First-principles data

r2SCAN+D3(BJ) run on ScSeS in P1̄, neutral scandium monovacancy, supercell size: 36 atoms, reference: pure elements (remark: doubtful: it includes the strain energy of another functional's geometry) finished: formation energy E_f = 7.92 eV
HSE06 run on LiSb₃O₄Cl₂ in Amm2 finished: calculated E_g (direct) = 3.489 eV
HSEsol run on Bi₂O₂BrI, neutral iodine on the bromine site in a sheet, periodic cell with 24 atoms (remark: doubtful) finished: IP = 7.01 eV
r2SCAN run on Hf₂Nb₂Ta₃TiC₈ in P1 finished: cell volume per atom = 11.3 A^3/atom